Computed values

HfS3 (#11) / r²SCAN + spin-orbit coupling / intrinsic electron or hole concentration at 900 K: 3.3e+16 cm^-3
WNiP2 (P63/mmc) / HSE06 + spin-orbit coupling / intrinsic electron or hole concentration at 300 K: 1.3e+21 cm^-3 / intrinsic electron or hole concentration at 600 K: 1.4e+21 cm^-3 / intrinsic electron or hole concentration at 900 K: 1.5e+21 cm^-3
anti-CdCl2-type Cs2O (#166) / r²SCAN + spin-orbit coupling / intrinsic electron or hole concentration at 900 K: 7.5e+15 cm^-3
CaSb2Te4 (#166) / HSE06 + spin-orbit coupling / intrinsic electron or hole concentration at 300 K: 1.1e+14 cm^-3 / intrinsic electron or hole concentration at 600 K: 8.3e+16 cm^-3 / intrinsic electron or hole concentration at 900 K: 1.2e+18 cm^-3
La2ZrS5 (Pnma) / HSE06 + spin-orbit coupling / intrinsic electron or hole concentration at 900 K: 5.5e+14 cm^-3
LuBiO4 (#14) / r²SCAN + spin-orbit coupling (remark: The undoped crystal's own electrons and holes change the coefficient by 10 μV/K or more up to 10¹⁹ per cm³ at 900 K, and the second set's often at heavier doping and lower temperature too. Those values, of which some even have their sign reversed, hang on the gap, and on giving electrons and holes the same relaxation time. r2SCAN usually makes a gap too narrow. HSE06 gives these bands a gap of 2.15 eV; The holes are so heavy that they may hop rather than move in bands, which the calculation assumes) / intrinsic electron or hole concentration at 900 K: 2.5e+17 cm^-3
cubic spinel AgIn5S8 (#216) / r²SCAN + spin-orbit coupling (remark: The undoped crystal's own electrons and holes change the coefficient by 10 μV/K or more up to 10¹⁹ per cm³ at 600 K and up to 10²⁰ at 900 K, and the second set's often at heavier doping and lower temperature too. Those values, of which some even have their sign reversed, hang on the gap, and on giving electrons and holes the same relaxation time. r2SCAN usually makes a gap too narrow. HSE06 gives these bands a gap of 0.95 eV) / intrinsic electron or hole concentration at 300 K: 6e+15 cm^-3 / intrinsic electron or hole concentration at 600 K: 1.1e+18 cm^-3 / intrinsic electron or hole concentration at 900 K: 7e+18 cm^-3
Zn2Sn2Sb3As (#5) / r²SCAN + spin-orbit coupling (remark: The undoped crystal's own electrons and holes change the coefficient by 10 μV/K or more up to 10¹⁸ per cm³ at 300 K, up to 10¹⁹ at 600 K and up to 10²⁰ at 900 K, and the second set's often at heavier doping and lower temperature too. Those values, of which some even have their sign reversed, hang on the gap, and on giving electrons and holes the same relaxation time. r2SCAN usually makes a gap too narrow. HSE06 gives these bands a gap of 0.35 eV) / intrinsic electron or hole concentration at 300 K: 3.3e+17 cm^-3 / intrinsic electron or hole concentration at 600 K: 3.5e+18 cm^-3 / intrinsic electron or hole concentration at 900 K: 1.2e+19 cm^-3